At the r²SCAN level, Ti2RuIr [#225] shows a plasma frequency of 4.42 eV, a root-mean-square Fermi velocity of 3.33 ×10⁵ m/s, a bulk resistivity × electron mean free path of 9.56 ×10⁻¹⁶ Ω m² and a spin polarization P of the electric current of 13 %.
At the r²SCAN level, LaCo2AsN [#63] shows a plasma frequency of 2.31 eV, a root-mean-square Fermi velocity of 2.37 ×10⁵ m/s, a bulk resistivity × electron mean free path of 23.5 ×10⁻¹⁶ Ω m², a minimum plasma frequency of 1.78 eV, a maximum Drude plasma frequency of 3.09 eV and a figure of merit ρλ along the optimal transport axis of 14.2 ×10⁻¹⁶ Ω m².
At the r2SCAN+rVV10 level, Pt2CrS6 [#12] shows a plasma frequency of 1.86 eV, a root-mean-square Fermi velocity of 2.68 ×10⁵ m/s, a bulk resistivity × electron mean free path of 40.0 ×10⁻¹⁶ Ω m², a minimum plasma frequency of 1.30 eV, a maximum Drude plasma frequency of 2.34 eV and a figure of merit ρλ along the optimal transport axis of 25.6 ×10⁻¹⁶ Ω m².
According to r²SCAN, YAg3 [#59] has a plasma frequency of 4.33 eV, a root-mean-square Fermi velocity of 5.85 ×10⁵ m/s, a bulk resistivity × electron mean free path of 16.6 ×10⁻¹⁶ Ω m², a minimum plasma frequency of 3.69 eV, a maximum Drude plasma frequency of 4.63 eV and a figure of merit ρλ along the optimal transport axis of 14.4 ×10⁻¹⁶ Ω m².
At the r²SCAN level, LaNiSi3 [I4mm] shows a plasma frequency of 4.56 eV, a root-mean-square Fermi velocity of 8.10 ×10⁵ m/s, a bulk resistivity × electron mean free path of 20.1 ×10⁻¹⁶ Ω m², a minimum plasma frequency of 2.47 eV, a maximum Drude plasma frequency of 5.31 eV and a figure of merit ρλ along the optimal transport axis of 15.4 ×10⁻¹⁶ Ω m².
According to r²SCAN, Rb2AgPbF6 [Fm-3m] has a plasma frequency of 2.33 eV, a root-mean-square Fermi velocity of 5.13 ×10⁵ m/s and a bulk resistivity × electron mean free path of 46.3 ×10⁻¹⁶ Ω m².
At the r²SCAN level, NiPt2Te4 [#12] shows a plasma frequency of 3.75 eV, a root-mean-square Fermi velocity of 5.24 ×10⁵ m/s, a bulk resistivity × electron mean free path of 20.0 ×10⁻¹⁶ Ω m², a minimum plasma frequency of 3.47 eV, a maximum Drude plasma frequency of 4.15 eV and a figure of merit ρλ along the optimal transport axis of 16.3 ×10⁻¹⁶ Ω m².
According to r²SCAN, CoPd6Zn [#123] has a plasma frequency of 5.52 eV, a root-mean-square Fermi velocity of 4.14 ×10⁵ m/s, a bulk resistivity × electron mean free path of 8.37 ×10⁻¹⁶ Ω m², a minimum plasma frequency of 4.93 eV, a maximum Drude plasma frequency of 5.79 eV and a figure of merit ρλ along the optimal transport axis of 7.53 ×10⁻¹⁶ Ω m².
According to r2SCAN+U, perovskite NdNiO3 [#62] has a plasma frequency of 2.64 eV, a root-mean-square Fermi velocity of 4.87 ×10⁵ m/s, a bulk resistivity × electron mean free path of 37.3 ×10⁻¹⁶ Ω m², a minimum plasma frequency of 2.62 eV, a maximum Drude plasma frequency of 2.66 eV and a figure of merit ρλ along the optimal transport axis of 36.8 ×10⁻¹⁶ Ω m².
According to r²SCAN, ZrTiIn2 [P4/mmm] has a plasma frequency of 3.91 eV, a root-mean-square Fermi velocity of 4.88 ×10⁵ m/s, a bulk resistivity × electron mean free path of 18.2 ×10⁻¹⁶ Ω m², a minimum plasma frequency of 2.56 eV, a maximum Drude plasma frequency of 4.44 eV and a figure of merit ρλ along the optimal transport axis of 14.6 ×10⁻¹⁶ Ω m².
According to r²SCAN, CaPt2InSn [#11] has a plasma frequency of 4.41 eV, a root-mean-square Fermi velocity of 6.23 ×10⁵ m/s, a bulk resistivity × electron mean free path of 16.7 ×10⁻¹⁶ Ω m², a minimum plasma frequency of 3.60 eV, a maximum Drude plasma frequency of 5.22 eV and a figure of merit ρλ along the optimal transport axis of 12.1 ×10⁻¹⁶ Ω m².
At the r2SCAN+rVV10 level, BaAg4Sb3 [#123] shows a plasma frequency of 3.59 eV, a root-mean-square Fermi velocity of 6.67 ×10⁵ m/s and a bulk resistivity × electron mean free path of 26.4 ×10⁻¹⁶ Ω m².
At the r²SCAN level, GdCuAs2 [P4/nmm] shows a plasma frequency of 5.19 eV, a root-mean-square Fermi velocity of 10.3 ×10⁵ m/s, a bulk resistivity × electron mean free path of 20.9 ×10⁻¹⁶ Ω m², a minimum plasma frequency of 0.74 eV, a maximum Drude plasma frequency of 6.33 eV and a figure of merit ρλ along the optimal transport axis of 14.0 ×10⁻¹⁶ Ω m².
According to r²SCAN, BaY2Mg9 [#166] has a plasma frequency of 3.20 eV, a root-mean-square Fermi velocity of 3.73 ×10⁵ m/s, a bulk resistivity × electron mean free path of 19.6 ×10⁻¹⁶ Ω m², a minimum plasma frequency of 3.13 eV, a maximum Drude plasma frequency of 3.34 eV and a figure of merit ρλ along the optimal transport axis of 19.2 ×10⁻¹⁶ Ω m².
At the r²SCAN level, Zr4RhN2 [Cmcm] shows a plasma frequency of 3.27 eV, a root-mean-square Fermi velocity of 3.72 ×10⁵ m/s, a bulk resistivity × electron mean free path of 18.9 ×10⁻¹⁶ Ω m², a minimum plasma frequency of 1.99 eV, a maximum Drude plasma frequency of 4.10 eV and a figure of merit ρλ along the optimal transport axis of 12.6 ×10⁻¹⁶ Ω m².
At the r²SCAN level, Pr5Ge3C [#193] shows a plasma frequency of 1.57 eV, a root-mean-square Fermi velocity of 1.55 ×10⁵ m/s, a bulk resistivity × electron mean free path of 34.9 ×10⁻¹⁶ Ω m², a minimum plasma frequency of 0.96 eV, a maximum Drude plasma frequency of 2.35 eV and a figure of merit ρλ along the optimal transport axis of 15.9 ×10⁻¹⁶ Ω m².
At the r²SCAN level, Y5Ir2Ag2 [Cmce] shows a plasma frequency of 2.43 eV, a root-mean-square Fermi velocity of 2.54 ×10⁵ m/s, a bulk resistivity × electron mean free path of 22.9 ×10⁻¹⁶ Ω m², a minimum plasma frequency of 2.09 eV, a maximum Drude plasma frequency of 2.86 eV and a figure of merit ρλ along the optimal transport axis of 18.1 ×10⁻¹⁶ Ω m².
At the r2SCAN+rVV10 level, Ca3YSb2 [#71] shows a plasma frequency of 2.27 eV, a root-mean-square Fermi velocity of 3.77 ×10⁵ m/s, a bulk resistivity × electron mean free path of 37.8 ×10⁻¹⁶ Ω m², a minimum plasma frequency of 0.80 eV, a maximum Drude plasma frequency of 2.97 eV and a figure of merit ρλ along the optimal transport axis of 23.6 ×10⁻¹⁶ Ω m².
At the r²SCAN level, Sc2HfNi4Ge4 [#71] shows a plasma frequency of 2.70 eV, a root-mean-square Fermi velocity of 2.47 ×10⁵ m/s, a bulk resistivity × electron mean free path of 19.3 ×10⁻¹⁶ Ω m², a minimum plasma frequency of 2.29 eV, a maximum Drude plasma frequency of 3.04 eV and a figure of merit ρλ along the optimal transport axis of 15.9 ×10⁻¹⁶ Ω m².
According to r²SCAN, Ba2Mg4Ge3Bi [#115] has a plasma frequency of 4.32 eV, a root-mean-square Fermi velocity of 10.8 ×10⁵ m/s, a bulk resistivity × electron mean free path of 33.6 ×10⁻¹⁶ Ω m², a minimum plasma frequency of 0.31 eV, a maximum Drude plasma frequency of 5.29 eV and a figure of merit ρλ along the optimal transport axis of 22.5 ×10⁻¹⁶ Ω m².
According to r²SCAN, TiIrSn [#62] has a plasma frequency of 2.80 eV, a root-mean-square Fermi velocity of 3.12 ×10⁵ m/s, a bulk resistivity × electron mean free path of 20.7 ×10⁻¹⁶ Ω m², a minimum plasma frequency of 2.73 eV, a maximum Drude plasma frequency of 2.91 eV and a figure of merit ρλ along the optimal transport axis of 19.9 ×10⁻¹⁶ Ω m².
At the r²SCAN level, Cr9Ru4 [#166] shows a plasma frequency of 2.15 eV, a root-mean-square Fermi velocity of 1.44 ×10⁵ m/s, a bulk resistivity × electron mean free path of 17.5 ×10⁻¹⁶ Ω m², a minimum plasma frequency of 1.75 eV, a maximum Drude plasma frequency of 2.32 eV and a figure of merit ρλ along the optimal transport axis of 15.2 ×10⁻¹⁶ Ω m².
At the r²SCAN level, Fe2NiB [#62] shows a plasma frequency of 2.86 eV, a root-mean-square Fermi velocity of 2.51 ×10⁵ m/s, a bulk resistivity × electron mean free path of 18.5 ×10⁻¹⁶ Ω m², a minimum plasma frequency of 2.63 eV, a maximum Drude plasma frequency of 3.04 eV and a figure of merit ρλ along the optimal transport axis of 17.2 ×10⁻¹⁶ Ω m².
At the r²SCAN level, Mg5Au6Sn [#65] shows a plasma frequency of 6.31 eV, a root-mean-square Fermi velocity of 10.2 ×10⁵ m/s, a bulk resistivity × electron mean free path of 13.3 ×10⁻¹⁶ Ω m², a minimum plasma frequency of 5.54 eV, a maximum Drude plasma frequency of 6.71 eV and a figure of merit ρλ along the optimal transport axis of 11.8 ×10⁻¹⁶ Ω m².